{"formula": "the reaction RuHF4* → RuF4* + H* on Al/Ru-terminated RuAl(110)", "xc": "rev-vdW-DF2", "remark": "this method missed its lab check", "activation barrier from the adsorbed reactant [eV]": 0.17}
{"formula": "the reaction MoO2Br2* → MoOBr2* + O* on Mo(110) precovered with 3.6 C2H5 per nm²", "case": "1.12 nm² cell", "xc": "RPBE//rev-vdW-DF2", "remark": "the layer rearranges into a higher form than its reference, and a lower one may exist", "activation barrier from the adsorbed reactant [eV]": 0.01}
{"formula": "reaction RuCp2* → Ru(cyclo[CCHCHCHCH])(Cp)* + H* on Ru(10-15) precovered with 8.9 O per nm²", "case": "simulation cell of 1.69 nm² in the surface plane", "xc": "r²SCAN+rVV10//rev-vdW-DF2", "remark": "the same calculation in rev-vdW-DF2 missed its lab check on clean surfaces' barriers; the layer rearranges into a higher form than its reference, and a lower one may exist; an adsorbate's ring lies on the surface, and has nearly left its metal; the layer has a lower arrangement that the search missed; the search may have missed a lower arrangement of the layer", "activation barrier from the adsorbed reactant [eV]": 0.89}
{"formula": "reaction Co(iPr-dad)* → Co(CH3CH(CH3)NCHCNCH(CH3)CH3)* + H* on Co/Si-terminated CoSi2(110)", "case": "iPr-dad: 1,4-diisopropyl-1,4-diazabutadiene", "xc": "RPBE//rev-vdW-DF2", "remark": "the barrier may be too low, as DFT didn't follow the whole path; the barrier may be far too high, as the path may not begin at the reactant's lowest pose", "activation barrier from the adsorbed reactant [eV]": 0.67}
{"formula": "dissociation of Al(Me-amd)(C2H5)* into Al(C2H5)* and Me-amd* on Ni2Al3(10-11) with Al termination", "case": "Me-amd: N,N'-dimethylacetamidinate", "xc": "optB88-vdW//rev-vdW-DF2", "remark": "the same calculation in rev-vdW-DF2 missed its lab check; DFT didn't follow the whole path", "activation barrier from the adsorbed reactant [eV]": 1.07}
{"formula": "reaction Ni(CH2CHCH2)(Cp)* → Ni(cyclo[CCHCHCHCH])(CH2CHCH2)* + H* on Al/Ni-terminated NiAl(110) precovered with 5.3 CH3 per nm²", "case": "simulation cell of 0.94 nm² in the surface plane", "xc": "rev-vdW-DF2", "remark": "this method missed its lab check on clean surfaces' barriers", "activation barrier from the adsorbed reactant [eV]": 0.98, "energy of the transition state relative to the gas-phase reactant [eV]": 0.31, "energy of the transition state less that on the clean surface, both relative to the gas [eV]": 0.13}
{"formula": "reaction Cu(iPr-amd)* → Cu(CH3CH(CH3)NC(CH2)NCH(CH3)CH3)* + H* on Al/Cu-terminated η2-CuAl(001) (axes b < c < a)", "case": "iPr-amd: N,N'-diisopropylacetamidinate", "xc": "optB88-vdW//rev-vdW-DF2", "remark": "the same calculation in rev-vdW-DF2 missed its lab check", "activation barrier from the adsorbed reactant [eV]": 1.24, "energy of the transition state relative to the gas-phase reactant [eV]": -3.20}
{"formula": "reaction Rh(CH2CHCHCH2)(Cp)* → Rh(cyclo[CCHCHCHCH])(CH2CHCHCH2)* + H* on Rh(100)", "xc": "RPBE//rev-vdW-DF2", "remark": "an adsorbate's ring lies on the surface, and has nearly left its metal; it probably has a faster way to split", "activation barrier from the adsorbed reactant [eV]": 0.52}
{"formula": "the reaction CHC(O)CCHO* → CHCC(CH)O* + O* on Ir(100)", "xc": "r²SCAN+rVV10//rev-vdW-DF2", "remark": "the same calculation in rev-vdW-DF2 missed its lab check; the barrier may be too low, as DFT didn't follow the whole path", "activation barrier from the adsorbed reactant [eV]": 1.16}
{"formula": "the reaction C2H5* → C2H4* + H* on Al/Cu-terminated θ-CuAl2(101)", "xc": "RPBE//rev-vdW-DF2", "activation barrier from the adsorbed reactant [eV]": 1.42}
{"formula": "elementary step CHNH2* → CNH2* + H* on D0₂₃-type ZrAl3(110) with Al termination", "xc": "r²SCAN+rVV10//rev-vdW-DF2", "remark": "the same calculation in rev-vdW-DF2 missed its lab check", "activation barrier from the adsorbed reactant [eV]": 0.97}
{"formula": "reaction Mo(N(CH3)2)4* → Mo(CH3NCH2)(N(CH3)2)3* + H* on Si-terminated tetragonal MoSi2(112) precovered with 6.1 Cl per nm²", "case": "simulation cell of 1.65 nm² in the surface plane", "xc": "r²SCAN+rVV10//rev-vdW-DF2", "remark": "the same calculation in rev-vdW-DF2 missed its lab check on clean surfaces' barriers; the surface itself rearranges; includes a transfer of charge that depends on the cell, and is probably overstated; the layer rearranges into a higher form than its reference, and a lower one may exist; the search may have missed a lower arrangement of the layer; may include a further rebuilding of the surface", "activation barrier from the adsorbed reactant [eV]": 1.21}
{"formula": "Si(CH3)2* → SiCH3* + CH3* on Pt(111)", "xc": "rev-vdW-DF2", "remark": "this method missed its lab check", "activation barrier from the adsorbed reactant [eV]": 0.37}
{"formula": "the reaction CHNC* → CH* + CN* on Sc/Si-terminated ScSi(010) (axes c < a < b)", "xc": "rev-vdW-DF2", "remark": "this method missed its lab check", "activation barrier from the adsorbed reactant [eV]": 0.87}
{"formula": "reaction Ta((CH3)3CN)(N(CH3)2)(NH3)* → Ta((CH3)3CN)(N(CH3)2)(NH2)* + H* on N-terminated ε-TaN(10-11)", "xc": "RPBE//rev-vdW-DF2", "activation barrier from the adsorbed reactant [eV]": 0.57}
{"formula": "dissociation of adsorbed Co(CH2CHCH2)(CO)3 into adsorbed Co(CH2CHCH)(CO)3 and H on N(CH3)2-precovered Co/Si-terminated CoSi(100) (2.6 N(CH3)2/nm²)", "case": "simulation cell of 1.56 nm² in the surface plane", "xc": "r²SCAN+rVV10//rev-vdW-DF2", "remark": "the same calculation in rev-vdW-DF2 missed its lab check on clean surfaces' barriers; an adsorbed state may be short-lived; the slab's lower magnetic state isn't used", "activation barrier from the adsorbed reactant [eV]": 0.35}
{"formula": "decomposition of surface-bound CH3N(C)CH2CHCH2 to surface-bound CH3N(C)CH2CCH2 and hydrogen adatom on Ni(111)", "xc": "optB88-vdW//rev-vdW-DF2", "remark": "the same calculation in rev-vdW-DF2 missed its lab check", "activation barrier from the adsorbed reactant [eV]": 0.79}
{"formula": "reaction SiH3Cl* → SiH2Cl* + H* on Si-terminated MnP-type RhSi(011) (axes b < a < c) precovered with 4.4 CH2CHCH2 per nm²", "case": "simulation cell of 1.58 nm² in the surface plane", "xc": "RPBE//rev-vdW-DF2", "remark": "an adsorbed state may be short-lived; the layer rearranges into a higher form than its reference, and a lower one may exist; DFT didn't follow the whole path; the reactant is unbound in this method, so this means little", "activation barrier from the adsorbed reactant [eV]": 1.41}